Formula & Case & Method & Remark & Result \\
\hline
Si substituting for C close to the interface between Al2O3 and 4H-SiC(0001) & 5.8 Å into the 4H-SiC from interface 2, the C face, (000-1), of 4H-SiC against Al2O3, at a site bonded to 4 Si & HSE06 hybrid DFT & one site in one model & total spin moment in charge state +2 0.00 μB; closest-neighbor bond length of the Si atom, to another Si, charge state +2 2.187 Å; q_IAO(Si), charge state +2 -0.02 e \\
Al on Ga's site near the interface of amorphous Al2O3 on amorphous InGaZnO4 & 2.2 Å into the amorphous InGaZnO4 from interface 1, at a site bonded to 5 O & HSE06 hybrid DFT & one site in one model & total spin moment in charge state +1 1 μB; Al–O bond length, the shortest bond of the Al atom, in charge state +1 1.769 Å; q_IAO(Al), charge state +1 1.18 e; highest Hirshfeld atomic spin density, on O, q = +1 0.50 μB \\
single silicon vacancy near the boundary between SiO2 and (001) Si0.5Ge0.5 epitaxially strained to Si & 4.9 Å into the Si0.5Ge0.5 from interface 1, at a site bonded to 2 Ge + 2 Si & HSE06 hybrid DFT & one site in one model & total spin moment in charge state +1 1 μB; min. Si-Ge distance across vacancy (charge state +1) 2.91 Å; highest Hirshfeld atomic spin density, on Si, q = +1 0.47 μB \\
near-interfacial O_i defect in an a-Al2O3/a-InGa3Zn2O8 stack & 5.4 Å into the amorphous Al2O3 from interface 1, bonded to 1 Al + 1 O at charge 0, bonded to 3 Al at charge -2 & HSE06 hybrid DFT & one site in one model & total spin moment in charge state -2 0.00 μB; O–Al bond length, the shortest bond of the O atom, in charge state -2 1.793 Å; q_IAO(O), charge state -2 -0.90 e \\
O on B's site beside O on N's site in free-standing monolayer h-BN & - & HSE06 hybrid DFT & the same atoms are lower as another defect; such sites, shapes and spins missed their lab check & total magnetic moment (spin only) in charge state +1 1 μB; total magnetic moment (spin only) in charge state 0 0.0 μB; total magnetic moment (spin only) in charge state -1 1 μB \\
Ga vacancy plus 3 H near the interface of Al2SiO5 on GaN(0001) & 3.5 Å into the GaN from interface 1, the Ga face, (0001), of GaN against Al2SiO5 & HSE06 hybrid DFT & one site in one model; its depth differs with its charge & total spin moment in charge state +3 1 μB; highest Hirshfeld atomic spin density, on N, q = +3 0.55 μB \\
interstitial H near the interface of pseudomorphic Si on Si0.75Ge0.25(001) & 4.1 Å into the Si from interface 1, bonded to 2 Si at charge +1, bonded to 1 Si at charge -1 & HSE06 hybrid DFT & one site in one model & total spin moment in charge state 0 1 μB; H–Si bond length, the shortest bond of the H atom, in charge state 0 1.633 Å; q_IAO(H), charge state 0 -0.11 e; highest Hirshfeld atomic spin density, on Si, q = 0 0.18 μB \\
O vacancy with added F near the interface of monoclinic HfO2(001) on amorphous SiO2 & 0.7 Å into the monoclinic HfO2 from interface 1 & HSE06 hybrid DFT & one site in one model; its rebonding leaves an atom further out short of a bond & total spin moment in charge state -1 0.00 μB; F–Hf bond length, the shortest bond of the F atom, in charge state -1 2.030 Å; q_IAO(F), charge state -1 -0.43 e \\
N on O's site near the interface of amorphous HfO2 on amorphous InGa3Zn2O8 & 5.5 Å into the amorphous HfO2 from interface 1, at a site bonded to 4 Hf & HSE06 hybrid DFT & one site in one model & total spin moment in charge state +1 0.00 μB; N–O bond length, the shortest bond of the N atom, in charge state +1 1.491 Å; q_IAO(N), charge state +1 -0.56 e \\
H-containing B_Si complex near the SiO2/Si(001) interface (model no. 3) & 7.7 Å into the Si from interface 1 & HSE06 hybrid DFT & one site in one model & total spin moment in charge state -1 1 μB; highest Hirshfeld atomic spin density, on Si, q = -1 0.23 μB \\
a regular As-As bond with added 2 F near the interface of Al2O3 on As-terminated GaAs(001) & 1.0 Å into the GaAs from interface 1, the upper As-terminated (001) face of GaAs against Al2O3 & HSE06 hybrid DFT & one site in one model & total spin moment in charge state 0 0.00 μB \\
interstitial O near the interface of SiO2 on GaN(1-100) & 0.5 Å into the amorphous SiO2 from interface 1, bonded to 2 Si at charge 0 & HSE06 hybrid DFT & one site in one model; the defect moves or rebonds away from this site & total spin moment in charge state 0 0.00 μB; O–Si bond length, the shortest bond of the O atom, in charge state 0 1.619 Å; q_IAO(O), charge state 0 -0.90 e \\